Simulation summary

* C₆H₆N₂O₂Te (P1̄, #2): AK13 hole effective mass m_h* harmonically averaged over directions 3.150 m₀
* ordered Cs₂CaCl₂I₀.₅Br₁.₅ (Amm2, #38), -0.5% uniaxial strain along [010]: DFT-PBEsol (remark: doubtful) hole effective mass m_h* harmonically averaged over directions 1.600 m₀
* CuLi₂SbS₄ (Pc, #7): DFT (r2SCAN) hole effective mass m_h* harmonically averaged over directions 0.999 m₀
* ZnSiPAs (Cc, #9): PBEsol+D3(BJ) hole effective mass m_h* harmonically averaged over directions 0.215 m₀